| Crystal | Functional | Oxygen-hydrogen distance in the activated complex (bond being broken) [Å] | TS N···H distance (bond formation) [Å] | Magnitude of the imaginary frequency at the transition state in the rigid-slab approximation [1/cm] | net atomic Bader charges summed over the adsorbate in the transition state [e] | E_ZPE(TS) − E_ZPE(IS) [eV] |
|---|---|---|---|---|---|---|
| N(CH3)2* + CH3OH* → HN(CH3)2* + CH3O* on Mo(111) | rev-vdW-DF2 | 1.05 | 1.69 | 56 | -0.57 | 0.00 |